DFT results

At the r2SCAN meta-GGA level, the Cu atom at the [11̄00]-axis symmetric tilt grain boundary on the (112̄1) plane of hcp Ru (replacing ruthenium 0.7 Å from the grain-boundary plane, one solute atom for every 0.84 nm²) (remark: this method missed its lab check) shows an energy of the segregated solute minus that of the solute on a substitutional site in bulk Ru of -0.54 eV.